First-principles data

With PBEsol on r2SCAN+rVV10 geometries, we obtain for a free-standing Hf0.5Zr0.5O2 slab (parent phase: polar orthorhombic Pca21, orientation: (001), cation layers: 6) (polar axis c, Hf and Zr in alternate planes, 1×2 cell, with 2 × (OH⁻ added on the positive face and H⁺ added on the negative face), doped with 1 Ce for Hf per 53 Å² cell, dopants in the outermost cation layer at the polarization's negative face) (remark: not checked against measurements) a solution energy (taking up fluorite CeO2 and giving off monoclinic HfO2) of -0.451 eV per Ce.